DFT results

eta-carbide-type W3Fe3N by r2SCAN -> W 5d PDOS at EF (states/eV/W atom) 0.83, Fe 3d PDOS at EF (states/eV/Fe atom) 0.77, N 2p PDOS at EF (states/eV/N atom) 0.10